Simulation summary

[DFT (r2SCAN)] AgInTe2 (I-42d), Ti substituting for Ag, 1 in 8: lattice parameter a = 6.529 Å, unit-cell edge length c = 12.94 Å, mean dopant-site bond length (CN = 4) = 2.777 Å, atomic volume change ΔΩ/Ω_0 = 1.103 %
[hybrid DFT (HSE06)] Pd3Bi2MnO8 (P-1): average DOS within approximately ±0.4 eV of the Fermi level = 0.019 states/eV per atom, largest local magnetic moment (spin contribution) = 2.843 μ_B
[hybrid DFT (HSE06)] ZnMoN2(11-20) slab (P6_3mc), film thickness 5.8 Å: theoretical bandgap = 0.52 eV
[LAK] Sr4SnPbS6 (C2): directional harmonic mean hole mass ⟨1/m_h*⟩⁻¹ = 1.300 m_0, median optical excitation energy = 5.245 eV
[vdW-DF3-opt1] Y8IrZn2(100) slab (C2/m), film thickness 8.4 Å: average DOS within approximately ±0.2 eV of the Fermi level = 1.284 states/eV per atom
[PET-OMAD-S (machine-learned potential)] InSeS (P2_1/c), Ga_In, 1 in every 8 substituted: substitution energy = -0.06 eV
[MGGAC] trirutile Ta2VO6(100) slab, film thickness 7.1 Å (remark: not the ground state): largest local magnetic moment (spin contribution) = 2.506 μ_B
[DFT (r2SCAN)] PdIn (Pm-3m), Sc_In, 1 in every 16 substituted: average DOS within approximately ±0.4 eV of the Fermi level = 0.352 states/eV per atom
[r2SCANh] Rb2Na2ThO4 (C2/m), Pb substituting for Na, 1 in 6: theoretical largest energy gap near the Fermi level = 2.135 eV, theoretical energy of the lowest unoccupied state relative to the highest occupied state = 0.806 eV, total spin magnetic moment of the cell = 1 μ_B, largest local magnetic moment (spin contribution) = 0.027 μ_B
[r2SCAN+SOC] VTa2NbC4(11-20) slab (R-3m), film thickness 6.2 Å: average DOS within approximately ±0.2 eV of the Fermi level = 0.463 states/eV per atom
[hybrid DFT (HSE06)] Nb2W3Mo2 (R-3m), neutral Nb vacancy, 28-atom cell, from the pure elements (remark: doubtful: it includes the strain energy of another functional's geometry): E_f = 4.75 eV
[DFT (LDA)] In6GaAlN8 (Cm), v_In⁰ (site 2 of 6), relative to the pure elements, supercell of 32 atoms (remark: doubtful: it includes the strain energy of another functional's geometry): E_f = 6.52 eV
[DFT-PBEsol] SrMg2PtGa (I4mm) (remark: without LO-TO splitting): maximum zone-center phonon frequency (no LO-TO splitting) = 274 1/cm
[hybrid DFT (HSE06)] MnPd4Zn3 (Pmmm): theoretical bandgap = 0.00 eV
[DFT-PBEsol] Sc2PtPd, film, in (110) orientation,, thickness of about 9 Å, with substitution of the outermost Pd by Ru: avg. NN distance r_NN = 2.708 Å, separation of the outermost nuclei along the surface normal = 6.958 Å, shortest interatomic distance between a substituted site and the remainder of the film = 2.586 Å
[optB88-vdW] Al5AsTe2Se2 (Immm): formation energy from the elements = -0.38 eV/atom